Computed values

Within HISS, N_O in amorphous In-Ga-Zn-O (In:Ga:Zn = 1:1:4) (oxygen position formerly bound to gallium (1.82 Å) and zinc (1.89, 1.92 Å), electron chemical potential at the CBM, atomic references ½N2 and ½O2) (remark: a learned potential made the glass; not checked against measurements, and a related check on crystals missed; a single hole may be bound too weakly; one site in one model) is found to have an E_form, charge state 0 of 4.50 eV. An O atom (neighbours Ga at 1.83 Å (which has 3 O), Ga at 1.86 Å (4 O), Zn at 1.98 Å (4 O); 3.03 Å from the defect) at an O vacancy holding two H (charge +1; as H2; the missing O was bonded to 3 Ga; nearest metals Ga at 1.9 Å, Ga at 2.4 Å, Ga at 2.8 Å, Ga at 3.0 Å and Ga at 3.2 Å) in amorphous In-Ga-Zn-O (In:Ga:Zn = 1:4:1) was studied in HSE06 on r2SCAN geometries (remark: a learned potential made the glass; this form is never the stable one in HSE06), where its Ns↑ − Ns↓ in the atom's PAW sphere equals 0.007 electrons and its l = 1 projected spin population in the atom's PAW augmentation sphere equals 0.050 electrons. Within rev-vdW-DF2//r2SCAN+rVV10, the reaction Ga* + 3 F* + CO(g) → Ga vacancy + GaF3(CO)(g) at a top Ga atom (originally bonded to 3 F and 2 O) on fluorinated β-Ga2O3 (010) surface with an F coverage of 11.6 nm⁻² (1.37 nm² slab cell) (remark: not checked against measurements; the surface is metastable, as it has a lower form) is found to have an overall ΔE per removed atom of 3.49 eV. Cl on O's site in amorphous In-Ga-Zn oxide (In:Ga:Zn = 2:2:1) (at an O site originally bonded to Ga at 1.82 Å, Ga at 1.86 Å, Zn at 1.95 Å, Fermi level at the conduction band minimum, against ½Cl2 and ½O2) was studied in HISS (remark: a learned potential made the glass; not checked against measurements; one site in one model), where its E_form, charge state +1 equals 2.45 eV. Within r2SCAN-D4//ωB97X-D3(BJ), the gas-phase dissociative electron attachment e⁻ + ZrCp2Cl → ZrCpCl + Cp⁻ (remark: not checked against measurements) is found to have a 0 K thermochemical limit for the reaction of 2.59 eV. Within LAK on r2SCAN geometries, an In atom (bonded to 6 O at 2.13 to 2.45 Å) in amorphous In-Ga oxide (In:Ga = 1:1) (defect-free, quenched sample 1) (remark: such values missed their lab check, which had only other elements; a learned potential made the glass) is found to have a ¹¹⁵In quadrupolar coupling constant C_Q of 125 MHz. Within r2SCAN+rVV10//PBE0-D3(BJ), the gas-phase reaction WCl6 → WCl5 + Cl (remark: spin-orbit coupling is treated only roughly) is found to have a ΔHr(T = 298 K) of 241.5 kJ mol⁻¹. Within DFT (r2SCAN), LiIr3 [#44] (r²SCAN geometry, a < c < b setting) is found to have a specific Sharvin conductance, (001) plane of 0.835 ×10¹⁵ S/m², a specific Sharvin conductance, (100) plane of 1.17 ×10¹⁵ S/m², a specific Sharvin conductance, (010) plane of 0.707 ×10¹⁵ S/m², a specific Sharvin conductance, (110) plane of 1.15 ×10¹⁵ S/m², a specific Sharvin conductance, (101) plane of 1.10 ×10¹⁵ S/m² and a specific Sharvin conductance, (011) plane of 0.840 ×10¹⁵ S/m².